Compound, System, Functional, Remark, Result
gaseous Mg(OH)(OiPr), name: hydroxo(isopropoxo)magnesium, G0W0@ωB97X-D3(BJ)//ωB97X-D3(BJ), not checked against measurements, "binding energy of occupied level 2 (counted from the highest, with levels of like energy grouped) 11.0 eV; binding energy of occupied level 3 (counted from the highest, with levels of like energy grouped) 12.6 eV; binding energy of occupied level 4 (counted from the highest, with levels of like energy grouped) 13.3 eV; binding energy of occupied level 5 (counted from the highest, with levels of like energy grouped) 13.6 eV; binding energy of occupied level 6 (counted from the highest, with levels of like energy grouped) 14.5 eV; binding energy of occupied level 7 (counted from the highest, with levels of like energy grouped) 15.1 eV"
gaseous PbH4, name: lead tetrahydride, G0W0@ωB97X-D3(BJ)//ωB97X-D3(BJ), not checked against measurements, "binding energy of occupied level 2 (counted from the highest, with levels of like energy grouped) 18.3 eV"
gaseous AlCl(OH2), name: aquachloroaluminium, G0W0@ωB97X-D3(BJ)//ωB97X-D3(BJ), not checked against measurements, "binding energy of occupied level 2 (counted from the highest, with levels of like energy grouped) 11.4 eV; binding energy of occupied level 3 (counted from the highest, with levels of like energy grouped) 11.4 eV; binding energy of occupied level 4 (counted from the highest, with levels of like energy grouped) 13.1 eV; binding energy of occupied level 5 (counted from the highest, with levels of like energy grouped) 14.3 eV; binding energy of occupied level 6 (counted from the highest, with levels of like energy grouped) 16.4 eV; binding energy of occupied level 7 (counted from the highest, with levels of like energy grouped) 20.2 eV"
gaseous ZnMe(NEtMe), name: (ethylmethylamido)(methyl)zinc, G0W0@ωB97X-D3(BJ)//ωB97X-D3(BJ), not checked against measurements, "binding energy of occupied level 2 (counted from the highest, with levels of like energy grouped) 10.2 eV; binding energy of occupied level 3 (counted from the highest, with levels of like energy grouped) 11.5 eV; binding energy of occupied level 4 (counted from the highest, with levels of like energy grouped) 12.3 eV; binding energy of occupied level 5 (counted from the highest, with levels of like energy grouped) 12.6 eV; binding energy of occupied level 6 (counted from the highest, with levels of like energy grouped) 13.3 eV; binding energy of occupied level 7 (counted from the highest, with levels of like energy grouped) 13.5 eV"
gaseous TeCl(OEt), name: chloro(ethoxo)tellurium, G0W0@ωB97X-D3(BJ)//ωB97X-D3(BJ), not checked against measurements, "binding energy of occupied level 2 (counted from the highest, with levels of like energy grouped) 10.9 eV; binding energy of occupied level 3 (counted from the highest, with levels of like energy grouped) 11.4 eV; binding energy of occupied level 4 (counted from the highest, with levels of like energy grouped) 12.2 eV; binding energy of occupied level 5 (counted from the highest, with levels of like energy grouped) 12.9 eV; binding energy of occupied level 6 (counted from the highest, with levels of like energy grouped) 13.8 eV; binding energy of occupied level 7 (counted from the highest, with levels of like energy grouped) 14.6 eV"
gaseous ZnMe(NEt2), name: (diethylamido)(methyl)zinc, G0W0@ωB97X-D3(BJ)//ωB97X-D3(BJ), not checked against measurements, "binding energy of occupied level 2 (counted from the highest, with levels of like energy grouped) 10.1 eV; binding energy of occupied level 3 (counted from the highest, with levels of like energy grouped) 11.4 eV; binding energy of occupied level 4 (counted from the highest, with levels of like energy grouped) 12.0 eV; binding energy of occupied level 5 (counted from the highest, with levels of like energy grouped) 12.2 eV; binding energy of occupied level 6 (counted from the highest, with levels of like energy grouped) 13.1 eV; binding energy of occupied level 7 (counted from the highest, with levels of like energy grouped) 13.6 eV"
gaseous AlH2(OiPr), name: dihydrido(isopropoxo)aluminium, G0W0@ωB97X-D3(BJ)//ωB97X-D3(BJ), not checked against measurements, "binding energy of occupied level 2 (counted from the highest, with levels of like energy grouped) 10.8 eV; binding energy of occupied level 3 (counted from the highest, with levels of like energy grouped) 11.5 eV; binding energy of occupied level 4 (counted from the highest, with levels of like energy grouped) 12.9 eV; binding energy of occupied level 5 (counted from the highest, with levels of like energy grouped) 13.0 eV; binding energy of occupied level 6 (counted from the highest, with levels of like energy grouped) 13.4 eV; binding energy of occupied level 7 (counted from the highest, with levels of like energy grouped) 13.9 eV"
gaseous InH3(NH3), name: amminetrihydridoindium, G0W0@ωB97X-D3(BJ)//ωB97X-D3(BJ), not checked against measurements, "binding energy of occupied level 2 (counted from the highest, with levels of like energy grouped) 11.9 eV; binding energy of occupied level 3 (counted from the highest, with levels of like energy grouped) 14.7 eV; binding energy of occupied level 4 (counted from the highest, with levels of like energy grouped) 18.3 eV; binding energy of occupied level 5 (counted from the highest, with levels of like energy grouped) 23.4 eV; binding energy of occupied level 6 (counted from the highest, with levels of like energy grouped) 29.4 eV"
gaseous TeOCl2, name: dichlorooxotellurium, G0W0@ωB97X-D3(BJ)//ωB97X-D3(BJ), not checked against measurements, "binding energy of occupied level 2 (counted from the highest, with levels of like energy grouped) 11.3 eV; binding energy of occupied level 3 (counted from the highest, with levels of like energy grouped) 11.9 eV; binding energy of occupied level 4 (counted from the highest, with levels of like energy grouped) 12.2 eV; binding energy of occupied level 5 (counted from the highest, with levels of like energy grouped) 12.7 eV; binding energy of occupied level 6 (counted from the highest, with levels of like energy grouped) 13.8 eV; binding energy of occupied level 7 (counted from the highest, with levels of like energy grouped) 14.5 eV"
gaseous ZnMeI, name: iodo(methyl)zinc, G0W0@ωB97X-D3(BJ)//ωB97X-D3(BJ), not checked against measurements, "binding energy of occupied level 2 (counted from the highest, with levels of like energy grouped) 10.4 eV; binding energy of occupied level 3 (counted from the highest, with levels of like energy grouped) 12.1 eV; binding energy of occupied level 4 (counted from the highest, with levels of like energy grouped) 14.1 eV; binding energy of occupied level 5 (counted from the highest, with levels of like energy grouped) 17.5 eV; binding energy of occupied level 6 (counted from the highest, with levels of like energy grouped) 17.7 eV; binding energy of occupied level 7 (counted from the highest, with levels of like energy grouped) 20.9 eV"
gaseous AlMe2Et, name: ethyldimethylaluminium, G0W0@ωB97X-D3(BJ)//ωB97X-D3(BJ), not checked against measurements, "binding energy of occupied level 2 (counted from the highest, with levels of like energy grouped) 10.1 eV; binding energy of occupied level 3 (counted from the highest, with levels of like energy grouped) 12.4 eV; binding energy of occupied level 4 (counted from the highest, with levels of like energy grouped) 12.9 eV; binding energy of occupied level 5 (counted from the highest, with levels of like energy grouped) 13.6 eV; binding energy of occupied level 6 (counted from the highest, with levels of like energy grouped) 13.9 eV; binding energy of occupied level 7 (counted from the highest, with levels of like energy grouped) 14.6 eV"
gaseous GaMe3(NHMe2), name: (dimethylamine)trimethylgallium, G0W0@ωB97X-D3(BJ)//ωB97X-D3(BJ), not checked against measurements, "binding energy of occupied level 2 (counted from the highest, with levels of like energy grouped) 10.5 eV; binding energy of occupied level 3 (counted from the highest, with levels of like energy grouped) 12.9 eV; binding energy of occupied level 4 (counted from the highest, with levels of like energy grouped) 13.2 eV; binding energy of occupied level 5 (counted from the highest, with levels of like energy grouped) 14.2 eV; binding energy of occupied level 6 (counted from the highest, with levels of like energy grouped) 14.9 eV; binding energy of occupied level 7 (counted from the highest, with levels of like energy grouped) 16.1 eV"
gaseous Ga(NMe2)3, name: tris(dimethylamido)gallium, G0W0@ωB97X-D3(BJ)//ωB97X-D3(BJ), not checked against measurements, "binding energy of occupied level 2 (counted from the highest, with levels of like energy grouped) 8.8 eV; binding energy of occupied level 3 (counted from the highest, with levels of like energy grouped) 11.2 eV; binding energy of occupied level 4 (counted from the highest, with levels of like energy grouped) 12.9 eV; binding energy of occupied level 5 (counted from the highest, with levels of like energy grouped) 13.1 eV; binding energy of occupied level 6 (counted from the highest, with levels of like energy grouped) 13.6 eV; binding energy of occupied level 7 (counted from the highest, with levels of like energy grouped) 14.8 eV"
gaseous SnFCl3, name: trichlorofluorotin, G0W0@ωB97X-D3(BJ)//ωB97X-D3(BJ), not checked against measurements, "binding energy of occupied level 2 (counted from the highest, with levels of like energy grouped) 13.0 eV; binding energy of occupied level 3 (counted from the highest, with levels of like energy grouped) 13.2 eV; binding energy of occupied level 4 (counted from the highest, with levels of like energy grouped) 14.2 eV; binding energy of occupied level 5 (counted from the highest, with levels of like energy grouped) 15.5 eV; binding energy of occupied level 6 (counted from the highest, with levels of like energy grouped) 18.2 eV; binding energy of occupied level 7 (counted from the highest, with levels of like energy grouped) 25.8 eV"
gaseous AlCl2(OH), name: dichloro(hydroxo)aluminium, G0W0@ωB97X-D3(BJ)//ωB97X-D3(BJ), not checked against measurements, "binding energy of occupied level 2 (counted from the highest, with levels of like energy grouped) 12.4 eV; binding energy of occupied level 3 (counted from the highest, with levels of like energy grouped) 12.6 eV; binding energy of occupied level 4 (counted from the highest, with levels of like energy grouped) 12.7 eV; binding energy of occupied level 5 (counted from the highest, with levels of like energy grouped) 13.3 eV; binding energy of occupied level 6 (counted from the highest, with levels of like energy grouped) 13.3 eV; binding energy of occupied level 7 (counted from the highest, with levels of like energy grouped) 14.0 eV"
gaseous [InF3]2, name: indium trifluoride dimer, G0W0@ωB97X-D3(BJ)//ωB97X-D3(BJ), not checked against measurements, "binding energy of occupied level 2 (counted from the highest, with levels of like energy grouped) 15.0 eV; binding energy of occupied level 3 (counted from the highest, with levels of like energy grouped) 15.3 eV; binding energy of occupied level 4 (counted from the highest, with levels of like energy grouped) 15.6 eV; binding energy of occupied level 5 (counted from the highest, with levels of like energy grouped) 15.9 eV; binding energy of occupied level 6 (counted from the highest, with levels of like energy grouped) 16.0 eV; binding energy of occupied level 7 (counted from the highest, with levels of like energy grouped) 16.3 eV"